r2SCAN predicts that L21 FeRu2Sn has a lightness in the CIE L*a*b* color space of 81, a CIELAB red-green coordinate a* of -3, a yellowness (b*) of 1 and a CIELAB chroma C* of 3. r2SCAN+rVV10 predicts that C30H36N2O2 (P-1, No. 2) has a N quadrupolar coupling magnitude of 3.43 MHz and a highest N NQR frequency of 2.82 MHz. r2SCAN+rVV10 predicts that yttrium bromide (Y5Br8) (C2/m, No. 12) has a formation enthalpy of -1.8 eV/atom. r2SCAN with spin–orbit coupling gives Cl2F2Sr (C2/m, No. 12) a valence-band spin-splitting energy of 0.00 meV, a valence-band linear Rashba/Dresselhaus spin-splitting coefficient of 0.00 eV Å, an energy separation of the spin-split conduction bands of 0.00 meV and a conduction-band spin-splitting coefficient α of 0.00 eV Å. r2SCAN gives CLaMoSi2W (Pmmm, No. 47) an elastic constant C11 of 419 GPa, an elastic constant C12 of 90.4 GPa, an elastic constant C13 of 83.5 GPa, an elastic constant C22 of 404 GPa, an elastic constant C23 of 84.1 GPa and an elastic constant C33 of 300 GPa. r2SCAN gives CaY4S6 (Cmcm) an electric field gradient V_zz at Ca of 3.21 ×10²¹ V/m², an EFG asymmetry (Ca) of 0.43, a Ca quadrupolar coupling magnitude of 3.17 MHz and a highest Ca NQR frequency of 0.666 MHz. r2SCAN+U gives strontium lanthanum iron oxide (SrLa2Fe2O7) (I4mm, No. 107) an electron eff. mass (ab plane) of 19 m_0 and an electron m* (∥ c) of 16 m_0. r2SCAN predicts that Sc5HfAl2 (Pbam) has a 3d orbital population per Sc atom (occupied states) of 1.9, a centre of gravity of the occupied Sc 3d states with respect to the Fermi energy of -1.20 eV, a 5d orbital population per Hf atom (occupied states) of 3.1, a centre of gravity of the occupied Hf 5d states with respect to the Fermi energy of -1.44 eV, a 3p orbital population per Al atom (occupied states) of 2.7 and a centre of gravity of the occupied Al 3p states with respect to the Fermi energy of -2.02 eV. r2SCAN predicts that intermetallic Sr4Cu3Ga (Pmm2, No. 25) has a K_0 of 29 GPa. r2SCAN+rVV10 shifted to the HSE06 gap predicts that C11H11N3O2S (P-1, No. 2) has a 589 nm refractive index along an indicatrix axis inclined at 16° to b of 1.73, a refractive index at 589 nm in a direction 46° from the a axis of 1.79 and a refractive index (589 nm, 44° from c) of 1.89. r2SCAN gives intermetallic AgAu7Ga2 (I4/mmm, No. 139) a shortest Au–Ga bond length of 2.62 Å, a shortest Ag–Au bond length of 2.92 Å and an Au–Au nearest-neighbor distance of 2.92 Å. r2SCAN predicts that intermetallic Sc6CoSn2 (P-62m, No. 189) has a Co magnetic moment of 0.61 μB and a Sn magnetic moment of -0.05 μB.